When CrMn2Fe3Ge2 (R3m) is calculated with PBE, the net spin moment is 0.14 μB per atom.
We ran PBEsol on iron monoxide (Fm-3m) (+1.6% biaxial strain in the (111) plane) and found that its net spin moment is 2.00 μB per atom.
When Fe5Co3Pt2 (P4/mmm) (on the lattice of Fe5Co3Ni2) is calculated with LDA (remark: doubtful), the net spin moment is 1.49 μB per atom.
We ran PBE on Li2VO2 (C2/m) and found that its net spin moment is 0.00 μB per atom.
We ran HSE06 on MnFeO3 (R3c) (remark: not the ground state) and found that its net spin moment is 1.74 μB per atom.
When nickelous oxide (P4/nmm) (on the lattice of SnO) is calculated with rev-vdW-DF2, the net spin moment is 0.55 μB per atom.
We ran PBEsol on MnCo2Pt3Ni2 (P4mm) and found that its net spin moment is 0.80 μB per atom.
When Fe6PtNi (P4/mmm) (-0.75% uniaxial strain along [110]) is calculated with SCAN, the net spin moment is 2.27 μB per atom.